DFT results

Ag electrode on ZrO2; r2SCAN meta-GGA (remark: a learned potential made the glass); work function Φ of the detached electrode 4.05 eV; ideal work of separation with unrelaxed surfaces 0.507 J/m2
LaGa0.75Sc0.25O3/K0.5Ag0.5Nb0.75Sb0.25O3 heterostructure, coherently strained to (001)-oriented K0.5Ag0.5Nb0.75Sb0.25O3; a dielectric-dependent hybrid+SOC; valence band offset E_v(LaGa0.75Sc0.25O3) − E_v(K0.5Ag0.5Nb0.75Sb0.25O3) -0.145 eV; calculated energy gap of LaGa0.75Sc0.25O3 6.41 eV; calculated energy gap of K0.5Ag0.5Nb0.75Sb0.25O3 2.97 eV
PdCu3(111) (Pm-3m)/Bi2Te3(0001) (R-3m) interface; r2SCAN+rVV10 (remark: this method failed a lab check: work of separation); interface separation energy 1.14 J/m2
BaS3(101) (P-421m)/Sr2PdO3(001) (Immm); r2SCAN+rVV10 with HSE06 band edges; valence band offset E_v(BaS3) − E_v(Sr2PdO3) -0.393 eV; conduction band offset E_c(BaS3) − E_c(Sr2PdO3) 0.0290 eV
Pnma SrRuO3(100) on F-43m SiGe(110); r2SCAN+rVV10 with HSE06 band edges (remark: this method failed a lab check: a barrier's change between two metals on one substrate); n-type Schottky barrier 0.842 eV; p-type Schottky barrier 0.166 eV
2D heterostructure HfS2/WS2; r2SCAN+rVV10 with HSE06 band edges (remark: this method failed a lab check: barrier for holes); valence band offset E_v(WS2) − E_v(HfS2) 1.02 eV
P-6m2 ZrTe(10-11) on F-43m SiC(110); r2SCAN+rVV10 with HSE06 band edges (remark: this method failed a lab check: a barrier's change between two metals on one substrate); n-type Schottky barrier 0.694 eV; p-type Schottky barrier 1.53 eV
BaMoO3(100) (Pm-3m) deposited on Si(100) (Fd-3m), fit 3; r2SCAN+rVV10 with HSE06 band edges (remark: this method failed a lab check: a barrier's change between two metals on one substrate); n-type Schottky barrier 0.577 eV; p-type Schottky barrier 0.539 eV